Computed values

Nb2TiZnO8 (#8) by DFT (r2SCAN) → net magnetization 0.00 μB per atom